{"formula": "In-Ga-Zn oxide (amorphous, 1:3:6 metal atomic ratio)", "case": "O atom (bonded to 1 Ga and 2 Zn; 3.03 Å from the defect) at an O vacancy holding one H (charge -1; as H on metal; the missing O was bonded to 1 Ga and 3 Zn; nearest metals Zn at 1.4 Å, Zn at 1.4 Å, Zn at 1.6 Å, Zn at 3.4 Å and Zn at 3.4 Å)", "xc": "HSE06 on r²SCAN geometries", "remark": "such values missed their lab check; a learned potential made the glass; metals trap two of the electrons, and in HSE06 such forms are almost never as stable as charge +1", "¹⁷O QCC (C_Q) [MHz]": 5.50}
{"formula": "C interstitial in an amorphous HfO2 stack sandwiched between TiN(001) electrodes, with 5.2 more O atoms per nm²", "case": "at an areal concentration of 8.6 × 10¹³ cm⁻² in the electrode's outer atomic plane at interface 1", "xc": "HSE", "remark": "one site in one model; includes another atom's leaving its site", "Bader effective charge of the C atom (negative = electrons gained) [e]": -0.50}
{"formula": "gas-phase ion-pair formation e⁻ + Si(vinyl) → Si⁻ + C2H3⁺ + e⁻", "xc": "CCSD(T)//ωB97X-D3(BJ)", "remark": "not checked against measurements", "minimum energy thermochemically required for the reaction at 0 K [eV]": 10.63}
{"formula": "(Be, O)-codoped rock-salt GaN with 4.17% of the cations replaced by Be and 4.17% of the anions by O", "case": "σ = 0, single SQS configuration, Ga46Be2N46O2", "xc": "r²SCAN", "remark": "the same calculation in r2SCAN+rVV10 missed its lab check", "energy relative to the wurtzite phase [meV per formula unit]": 913.0}
{"formula": "Ru monomer at a triangular-microfacet B step of Ru(0001) with every third edge atom replaced by In", "xc": "transition-state theory on PBEsol", "remark": "the same calculation in r2SCAN+rVV10 missed its lab check on barriers; the adatom is metastable, as it's lower once it enters or rearranges the surface; functionals disagree on its spin; the added element's arrangement is assumed; the prefactor is assumed, and may be tenfold off", "exchange rate per path for step descent at 25 °C [s⁻¹]": 3.8e+07, "exchange rate per path for step descent at 100 °C [s⁻¹]": 3.7e+08, "exchange rate per path for step descent at 250 °C [s⁻¹]": 5.1e+09, "exchange rate per path for step descent at 400 °C [s⁻¹]": 2.2e+10}
{"formula": "the transition state of the gas-phase oxidative addition Rh(acac) + SiH2Cl2 → Rh(SiH2Cl)(acac)Cl", "case": "singlet path, step 2 of 2; acac: acetylacetonate", "xc": "ωB97X-D3(BJ)", "d(Si–Cl) for the bond broken by the reaction [angstrom]": 2.52, "Mayer bond order of the reaction's scissile Si–Cl bond": 0.45, "r(Rh–Si) for the bond made in the reaction [angstrom]": 2.20, "Mayer bond order (MBO) of the Rh–Si bond created during the reaction": 0.99, "r(Rh–Cl) for the bond made in the reaction [angstrom]": 2.32, "Mayer bond order (MBO) of the Rh–Cl bond created during the reaction": 0.69}
{"formula": "gas-phase dissociative electron attachment e⁻ + W(tBu)F5 → WF5⁻ + tBu", "xc": "r²SCAN-D4//ωB97X-D3(BJ)", "remark": "not checked against measurements", "minimum energy thermochemically required for the reaction at 0 K [eV]": -0.29}
{"formula": "Pca2_1 ZrO2 (001) slab in vacuum (6 cation layers)", "case": "c as the polar axis, each termination takes up 2 HCl per cell of area 27 Å², terminations named for their as-cleaved polarity", "xc": "HSE06 on r²SCAN+rVV10 geometries", "remark": "not checked against measurements; the film left that phase as it relaxed, and what it became depends on the search", "slab energy in excess of the bulk crystal and free HCl at 0 K, divided by the total area of both surfaces [J/m^2]": -0.102, "energy measured from the monoclinic (P21/c) bulk and a reservoir of free HCl at 0 K [meV per cation]": 34.5}
{"formula": "AlHI_ads → AlH_ads + I_ads on aluminum-terminated Al3Ta(110)", "xc": "rev-vdW-DF2", "remark": "this method puts whole depositions too far uphill", "energy change of the surface reaction, each species adsorbed on its own [eV]": 0.34}
{"formula": "gas-phase reaction CdEt2 → CdEt + Et", "xc": "a collision-limit estimate on ωB97M(2)//PBE0-D3(BJ)", "remark": "not checked against measurements", "upper-bound log10 k(p→∞) at 200 °C, with k in s⁻¹": -6.3, "upper-bound log10 k(p→∞) at 300 °C, with k in s⁻¹": -1.8, "upper-bound log10 k(p→∞) at 400 °C, with k in s⁻¹": 1.4}
{"formula": "W", "sg": "Im-3m", "case": "(110) surface, unreconstructed", "lab value": "work function = 5.25 eV ((110) face, clean surface before Cs exposure)", "xc": "r²SCAN+rVV10 on rescaled PBEsol geometries", "remark": "not checked against measurements", "electron work function [eV]": 4.97}
{"formula": "Ga(OH)F(H2O)–OGa(OH)2(H2O) + H2O (aqueous Ga–O cleavage, Ga2O3 cluster model)", "case": "3 extra explicit H2O, pure water, hydrolysis reaction", "xc": "LC-ωPBE-D3(BJ)/SMD//B3LYP-D4", "remark": "this method missed its lab check; the metal has fewer neighbors than in many solids, so may react far more easily than its film; the metal may hold too few waters; ωB97M-V's barriers on metals are below measured ones; forms with a further bridge, which can be much lower, were left out", "Gibbs energy of activation at 25 °C taken as the largest increase from the reactants or any preceding minimum [kJ/mol]": 30.5, "common logarithm of the transition-state theory (TST) rate per bond per second in pure water at 25 °C": 7.4}
{"formula": "HNMe2 adsorbed on bare NiAl(110)", "case": "molecularly adsorbed at 1.08 per nm²", "xc": "rev-vdW-DF2", "remark": "the same calculation in r2SCAN+rVV10 missed its lab check", "adsorption energy (negative if bound) [eV]": -1.11}
{"formula": "ferroelectric Pca21-phase Hf0.5Zr0.5O2 with uncompensated V_O (3.12% of O sites)", "case": "(111) thin film under 0% biaxial strain, one quasirandom Hf16Zr16O62 supercell", "xc": "r²SCAN+rVV10", "effective coordination number (ECN) of Hf": 6.7, "average bond length lav of Hf [angstrom]": 2.133, "effective coordination number (ECN) of Zr": 6.4, "average bond length lav of Zr [angstrom]": 2.140, "effective coordination number (ECN) of O": 3.4, "average bond length lav of O [angstrom]": 2.135}
{"formula": "α-phase Al2O3(0001) surface after hydroxylation, with an areal density of bridging OH of 15.3 nm⁻²", "case": "reaction O-H* + O-WF5* → (O)2WF4* + HF (later ligand exchange; following O-H* + WF6 → O-WF5* + HF; the grafted W is bonded to one O of the surface), 1.37 nm² slab cell", "xc": "transition-state theory on RPBE//r²SCAN+rVV10", "remark": "r2SCAN+rVV10 missed its lab check on barriers", "log10 k (k in s⁻¹) at 100 °C": -11.9, "log10 k (k in s⁻¹) at 200 °C": -7.0, "log10 k (k in s⁻¹) at 300 °C": -3.8, "log10 k (k in s⁻¹) at 400 °C": -1.6}
{"formula": "Ti(0001) with 0.8×10¹⁴ I/cm² on its terrace", "case": "etch step *TiI + *I → TiI2(g) (the Ti is an adatom, and takes I from the terrace), lateral cell area of 1.19 nm²", "xc": "r²SCAN+rVV10", "remark": "r2SCAN+rVV10's magnetism here may be an artefact; the open-shell product is less sure", "ZPE correction to ΔEr to the separated products [eV]": -0.03}